crystal, space group, case, method, remark, result
CuSiO3, Pmma, "substitutional niobium impurity at the silicon site, 12.5% Nb doping", r²SCAN+rVV10, not the ground state, total spin magnetic moment of the cell 7 μB; largest on-site spin moment 0.684 μB
Ba2V3O9, P2_1, "substitutional chlorine impurity at the oxygen site (site 9 of 9), 1 out of 18", PBEsol, -, total spin magnetic moment of the cell 3 μB; largest on-site spin moment 1.160 μB
Ti2Cu3Al, P6_3/mmc, "neutral aluminum vacancy defect, 36-atom supercell", PBEsol, doubtful, total spin magnetic moment of the cell 15.64 μB
Al2PAs, C2, "neutral P vacancy (site 1 of 3), 36-atom cell", LDA, doubtful, total spin magnetic moment of the cell 0.152 μB; largest on-site spin moment 0.009 μB
In5GaP3As3, Cm, "neutral arsenic vacancy defect (site 2 of 3), 36-atom supercell", PBEsol, doubtful, total spin magnetic moment of the cell 0.211 μB; largest on-site spin moment 0.018 μB
Sr2LaTaO6, P2_1/c, "substitutional barium impurity at the lanthanum site, 1 out of 4", r²SCAN, -, total spin magnetic moment of the cell 1 μB; largest on-site spin moment 0.160 μB
Ga3Al2BAs6, P3m1, "substitutional germanium impurity at the aluminum site (site 1 of 2), 1 out of 6", LDA, doubtful, total spin magnetic moment of the cell 0.171 μB; largest on-site spin moment 0.024 μB
orthorhombic BaSi2, Pnma, "Na substituting for Si (site 2 of 3), 1 in 16", PBEsol, -, total spin magnetic moment of the cell 0.990 μB; largest on-site spin moment 0.088 μB
InGaZnO4, R3m, "substitutional silver impurity at the indium site, 1 out of 4", PBEsol, -, total spin magnetic moment of the cell 2 μB; largest on-site spin moment 0.712 μB
V2CdBr6, -, "substitutional hafnium impurity at the vanadium site in a sheet, 1 out of 10", PBEsol, -, total spin magnetic moment of the cell 25 μB; largest on-site spin moment 2.604 μB
Pb7SSe4Te2, Fmm2, "substitutional indium impurity at the lead site (site 3 of 7), 1 out of 14", PBEsol, doubtful, total spin magnetic moment of the cell 0.332 μB; largest on-site spin moment 0.084 μB
Cs2LiPO4, Cmc21, "Mg substituting for Li, 1 in 4", AM05, -, total spin magnetic moment of the cell 1 μB; largest on-site spin moment 0.312 μB
EuHgSnS4, Ama2, "neutral europium vacancy defect, 28-atom supercell", HSEsol, -, total spin magnetic moment of the cell 19 μB; largest on-site spin moment 6.614 μB
fluorite-type AmO2, -, "neutral americium vacancy defect, 24-atom supercell", PBEsol+U, -, total spin magnetic moment of the cell 31 μB; largest on-site spin moment 4.765 μB
pyrite-type ZnO2, -, "substitutional arsenic impurity at the zinc site, 1 out of 16", PBEsol+D3(BJ), -, total spin magnetic moment of the cell 0.996 μB; largest on-site spin moment 0.066 μB
In2Ga2SeTe3, P3m1, "substitutional lead impurity at the indium site (site 1 of 2), 1 out of 8", r²SCAN+D3(BJ), "doubtful: the moment doesn't fit the electron count, so bands are partly filled on this k-mesh", total spin magnetic moment of the cell 0.557 μB; largest on-site spin moment 0.135 μB